DFT results

ZrHfMg (I4mm, No. 107) by r2SCAN meta-GGA => net magnetization 0.00 Bohr magnetons per atom
(221) Co2LaCaH6 surface (Fm-3m, No. 225) by r2SCAN meta-GGA => surface energy per unit area 0.70 J/m^2
Nb4NiTe4 (Pbam, No. 55) by r2SCAN+rVV10 => formation energy per atom -0.48 eV/atom
BiNaCl4 (P2/c, No. 13) by r2SCAN+rVV10 => formation energy per atom -1.53 eV/atom